Computed values

1. Ba2CPNIBr (Cm), 1 + 1 superlattice: GGA-PBEsol E_form -1.23 eV atom⁻¹
2. calcium tin oxide (Cmcm, No. 63): SevenNet-0+D3(BJ) (machine-learned potential) E_form -2.41 eV atom⁻¹
3. Pd2Pt2CoNi (P21/m), 2 + 2 superlattice: PET-OMat-S (machine-learned potential) volume 14.0 Å^3/atom
4. VSeS (P-3m1), 2 + 2 superlattice: rev-vdW-DF2 near-Fermi-level density of states (DOS, window half-width ≈ 0.4 eV) 0.668 states/eV per atom